DFT results

1. near-interfacial O_i defect in an a-HfO2/a-InGa3Zn2O8 stack, 1.0 Å inside amorphous InGa3Zn2O8 from interface 2, 1×Hf + 1×In + 2×O bonding in charge state +2, 2×Hf + 1×In in charge state -2: HSE06 (remark: one site in one model; the glass itself may hold the carrier; not converged with the cell's size; this method missed its lab check) transition level above valence band of amorphous InGa3Zn2O8 (+2/+1) 0.17 eV, transition level below conduction band of amorphous InGa3Zn2O8 (+2/+1) 2.69 eV, transition level above valence band of amorphous HfO2 (+2/+1) 0.08 eV, transition level below conduction band of amorphous HfO2 (+2/+1) 5.48 eV
2. substitutional nitrogen (N_O) near the interface in an amorphous Al2O3-on-InGa3Zn2O8 stack, both layers amorphous, site with 1 Ga, 2 In and 1 Zn neighbors in amorphous InGa3Zn2O8, 6.3 Å away from interface 1: r2SCAN (remark: one site in one model; a metastable level in HSE06; the glass itself may hold the carrier; not converged with the cell's size; the same calculation in HSE06 missed its lab check) transition level above valence band of amorphous InGa3Zn2O8 (+1/0) 1.13 eV